First-principles data

Task: estimate the r2SCAN on r2SCAN+rVV10 geometries result for a surface Zr atom (bonded to 6 O, and to Cl of the adsorbate; 1.4 Å below the adsorbate-free surface's top heavy atom; one of 3 alike) beside intact adsorbed Si2Cl6 on clean m-ZrO₂(1̄11) (adsorbed at an areal density of 0.75/nm²) (remark: at best metastable, as a reacted form is lower).
Answer: Bader effective charge of zirconium in the ground state 2.63 e, Bader charge of Zr with the core hole (hole charge included) 2.66 e and CLS_max − CLS_min for Zr 3d5/2 over like atoms (initial state) 0.07 eV

Task: estimate the r2SCAN result for a Zn atom (bonded to 4 O; 3.82 Å from the defect) at interstitial H (charge -1; as a hydroxyl; nearest metals Ga at 2.3 Å, Zn at 2.4 Å, Ga at 2.5 Å, Ga at 2.5 Å and Zn at 2.7 Å) in amorphous gallium-zinc oxide (2:1 Ga:Zn) (remark: such values missed their lab check; a learned potential made the glass; metals trap two of the electrons; includes a lasting rearrangement of the glass).
Answer: zinc-67 quadrupolar coupling C_Q -4.3 MHz and quadrupolar asymmetry parameter η_Q 0.77